Simulation summary

CCSD(T)//ωB97X-D3(BJ) predicts that gas-phase NH2⁺ formation via e⁻ + BF(NH2)2 → BF(NH2) + NH2⁺ + 2e⁻ (remark: not checked against measurements) has a thermodynamic threshold (T = 0 K) of 16.67 eV.
B2GP-PLYP-D3(BJ)//ωB97X-D3(BJ) predicts that the gas-phase dissociative ionization e⁻ + BrCl → Br⁺ + Cl + 2 e⁻ (remark: not checked against measurements) has a thermodynamic threshold (T = 0 K) of 13.72 eV.
B2GP-PLYP-D3(BJ)//ωB97X-D3(BJ) predicts that the gas-phase dissociative ionization e⁻ + HfF2(NMe2) → HfF2⁺ + NMe2 + 2 e⁻ (remark: not checked against measurements) has a thermodynamic threshold (T = 0 K) of 11.70 eV.
CCSD(T)//ωB97X-D3(BJ) predicts that the process PHCl2(g) + e⁻ → PHCl(g) + Cl⁺(g) + 2e⁻ (remark: not checked against measurements) has a thermodynamic threshold (T = 0 K) of 16.17 eV.
r2SCAN-D4//ωB97X-D3(BJ) gives the gas-phase ion-pair formation e⁻ + (CF3CO)2O → CF3C(O)OCO⁻ (as loosely held pieces) + CF3⁺ + e⁻ (parent molecule: trifluoroacetic anhydride) (remark: not checked against measurements) a thermodynamic threshold (T = 0 K) of 8.80 eV.
ωB97M-V//ωB97X-D3(BJ) predicts that the gas-phase dissociative electron attachment e⁻ + AlMe2(NHtBu) → AlMe(NHtBu) + CH3⁻ (remark: not checked against measurements) has a thermodynamic threshold (T = 0 K) of 3.63 eV.
B2GP-PLYP-D3(BJ)//ωB97X-D3(BJ) predicts that the gas-phase DI channel e⁻ + NbCl5(AsH3) → 2e⁻ + NbCl4(AsH3)⁺ + Cl (remark: not checked against measurements) has a thermodynamic threshold (T = 0 K) of 10.34 eV.
CCSD(T)//ωB97X-D3(BJ) predicts that ion-pair production in the gas phase (e + ReF5 → ReF4⁺ + F⁻ + e) (remark: not checked against measurements) has a thermodynamic threshold (T = 0 K) of 10.54 eV.
ωB97M-V//ωB97X-D3(BJ) gives the process NiOBr(g) + e⁻ → NiO(g) + Br⁺(g) + 2e⁻ (remark: not checked against measurements) a thermodynamic threshold (T = 0 K) of 14.64 eV.
PBE0-D3(BJ)//ωB97X-D3(BJ) predicts that the gas-phase ion-pair process e⁻ + CoCl(OH) → CoCl⁺ + OH⁻ + e⁻ (remark: not checked against measurements) has a thermodynamic threshold (T = 0 K) of 11.07 eV.
PBE0-D3(BJ)//ωB97X-D3(BJ) predicts that the gas-phase dissociative ionization e⁻ + ZnCpCl → ZnCl + Cp⁺ + 2 e⁻ (remark: not checked against measurements) has a thermodynamic threshold (T = 0 K) of 11.06 eV.
CCSD(T)//ωB97X-D3(BJ) predicts that the gas-phase dissociative electron attachment e⁻ + Al(GeH3)Cl2 → Al(GeH3)Cl + Cl⁻ (remark: not checked against measurements) has a thermodynamic threshold (T = 0 K) of 1.47 eV.